DFT results

1. SnGeBi4Te8 in #10, sheet, 1 layer thick: r2SCAN+rVV10 cleavage energy 0.30 J/m²
2. AsSeCl in #186, sheet, 1 layer thick: LDA cleavage energy 0.21 J/m²
3. CuSe2Cl in #14, sheet, 3-layer: PET-OMat-S+D3(BJ) (machine-learned potential) cleavage energy 0.39 J/m²
4. CoTe (cobalt telluride) in #129, sheet, 4-layer: r2SCAN+rVV10 cleavage energy 0.58 J/m²